Calculated properties

r²SCAN run on K2LaBiSe4 [P2/m] finished: bulk modulus = 35 GPa
r2SCAN+SOC run on Ru3PtAl4 [R-3m], (11-20) slab, t_film = 8.4 Å finished: density of states within about 0.2 eV of the Fermi level = 0.515 states/eV per atom
BEEF-vdW run on LaY2Ir7Cu2 [C2/m], Ca on the Y site, 1 out of 6 (remark: doubtful: it includes the strain energy of another functional's geometry) finished: substitution energy = 1.12 eV
r²SCAN run on RuCu3Ni5 [Imm2] finished: Poisson's ratio (Hill average) = 0.327, longitudinal speed of sound in a polycrystal = 5.646 km/s, transverse speed of sound in a polycrystal = 2.861 km/s, elastic Debye temperature = 425.8 K
HSE06 run on Ga3N2P [P3m1], (11-20) surface, 10.2 Å film finished: theoretical band gap = 0.98 eV
r²SCAN run on La4RhPd [P4/mcc], neutral Pd vacancy, 24 atoms per supercell, pure elements as reference finished: defect formation energy = 1.86 eV
HSE06 run on Zr4NbPd3 [P4/mmm] (remark: doubtful: it includes the strain energy of another functional's geometry) finished: energy of formation = -0.49 eV per atom
r²SCAN run on Mg3La3PdAu2 [P31m], neutral antisite La on the Mg sublattice, 54 atoms per supercell, pure elements as reference finished: defect formation energy = 0.56 eV
PBEsol run on RuB, (10-10) film, about 12 Å thick, with P for the outermost B finished: work function = 5.13 eV
r²SCAN run on Pt4Ni3 [R3] finished: density of states within about 0.4 eV of the Fermi level = 1.019 states/eV per atom, spin polarisation near the Fermi level = -52.00 %, largest spin moment on one atom = 0.989 μB
r²SCAN run on Ga2AlN2As [Pm], neutral N vacancy (site 1 of 4), 24 atoms/cell finished: density of states within about 0.4 eV of the Fermi level = 0.160 states/eV per atom
MACE-MPA-0 (machine-learned potential) run on LiCdTi2Al2Ga2 [Fmm2] finished: energy of formation = -0.28 eV per atom